| Crystal | Symmetry | Theory | Cell volume per atom [Å³ per atom] |
|---|---|---|---|
| magnesium platinum arsenide (Mg$_{2}$Pt$_{5}$As$_{2}$) | P4/mmm, tetragonal | LDA | 16.3 |
| scandium titanium niobium germanide (Sc$_{2}$TiNbGe$_{2}$) | P$\bar{4}$m2, tetragonal | r2SCAN | 18.7 |